Simulation summary

| Compound | Symmetry | Case | Functional | Formation energy [eV per atom] |
|---|---|---|---|---|
| tetragonal Ag2Zn | I4/mmm, #139 | without spin polarization | r²SCAN | -0.02 |